{"compound": "single Ru-for-W substitution 5.1 Å under the terminating Si plane of tetragonal WSi2(112)", "method": "BEEF-vdW on rescaled rev-vdW-DF2 geometries", "remark": "the same calculation in rev-vdW-DF2 missed its lab check on pure metals", "Ru_W defect formation energy with chemical potentials from solid Ru and solid W [eV]": -0.38}
{"compound": "In in place of one Co atom 4.0 Å below the ferromagnetic Co(0001) surface", "method": "BEEF-vdW on rescaled rev-vdW-DF2 geometries", "remark": "the same calculation in rev-vdW-DF2 missed its lab check on pure metals", "substitution energy ΔE_sub (In source: InH3 gas minus 3/2 H2, Co sink: bulk ferromagnetic Co) [eV]": -0.79}